DFT results

ordered Hf0.5Zr0.5O2 [Pc], Sc-on-Hf substitution next to a W-on-Hf substitution (Sc_{Hf}–W_{Hf}), polar orthorhombic phase, Hf and Zr in alternate (001) planes, charge 0, spin 1/2, about C1 symmetry, nucleus: O with 1 W at 1.96 Å, 2 Zr at 2.13 to 2.23 Å and 1 Sc at 2.49 Å, 1.96 Å from the atom with the most spin by r²SCAN on HSE06 geometries => nuclear quadrupole coupling constant of ¹⁷O -2.46 MHz, atomic spin population (Voronoi partitioning) 0.023 electrons
diamond cubic Si, In on a lattice site next to Pt on a lattice site (In_{Si}–Pt_{Si}), charge 0, spin 1/2, about Cs symmetry, nucleus: Si with 1 Pt at 2.34 Å and 3 Si at 2.34 to 2.35 Å, with the most spin by DD-PBE0 on HSE06 geometries => atomic spin population (Voronoi partitioning) 0.185 electrons
hexagonal La2O3 [P-3m1], Hf-on-La substitution next to a missing O atom (Hf_{La}–V_{O}), charge -2, spin 3/2, on the O site with 4 La at a mean 2.39 Å, about C3v symmetry, nucleus: O with 4 La at 2.35 to 2.42 Å, 2.39 Å from the atom with the most spin, mean of 6 alike by HSE06 (remark: the ground state is unsure) => isotropic part of the ¹⁷O hyperfine tensor -0.51 MHz, ¹⁷O anisotropic HFCC A_aniso (A∥ = A_iso + 2A_aniso) -0.71 MHz, nuclear quadrupole coupling constant of ¹⁷O 0.63 MHz, η_EFG 0.32, atomic spin population (Voronoi partitioning) 0.050 electrons, p-orbital spin population in the atom's PAW sphere 0.010 electrons
surface reaction (CH3)2NNH2_ads → CH3N(CH2)NH2_ads + H_ads on Mo(110) with 10.7 × 10¹⁴ cm⁻² of preadsorbed O, A = 1.12 nm² by rev-vdW-DF2 (remark: this method missed its lab check on clean surfaces' barriers; the layer rearranges into a higher form than its reference, and a lower one may exist; the layer has a lower arrangement that the search missed; the barrier may be too high, as the path starts above the reactants' lowest state) => activation barrier relative to the adsorbed reactant 1.59 eV
P on Ti's site in amorphous TiSi, mean over sites by r2SCAN (remark: a learned potential made the glass) => net Bader charge of P -1.22 e, Bader atomic volume of P 19.9 Å³, m_P 0 μ_B, distance between P and the closest atom 2.38 Å
BH3* decomposition to BH2* and H* on the (111) face of iridium carrying 1.9 acetylacetonate groups per square nanometer, 1.61 nm² cell, acac: acetylacetonate by rev-vdW-DF2 (remark: not checked against measurements) => Δ_rE for separately adsorbed species 0.01 eV
product complex for the gas-phase abstraction reaction ReF6 + SiCl3 → ReF5 + SiCl3F, triplet spin state by ωB97X-D3(BJ) => Re–F distance (bond broken in the reaction) 3.99 Å, Re-F Mayer bond order (bond broken by the reaction) 0.00, r_Si–F (bond formed during the reaction) 1.57 Å, Si–F Mayer BO (bond made in the reaction) 1.24
Hf–O scission reaction between HF and a water-solvated hafnium silicate cluster (HfF3-OSi(OH)3), plus 3 explicit H2O, etchant conc. 1 M, route beginning with attachment of the incoming group to the metal by LC-ωPBE-D3(BJ)/SMD//B3LYP-D4 (remark: this method missed its lab check; the change with temperature is unreliable; the metal has fewer neighbors than in many solids, so may react far more easily than its film; the metal may hold too few waters; ωB97M-V's barriers on metals are below measured ones; forms with a further bridge, which can be much lower, were left out) => log10 of the pseudo-first-order Eyring rate constant per bond in s⁻¹ at 80 °C and 1 mol/L etchant 7.8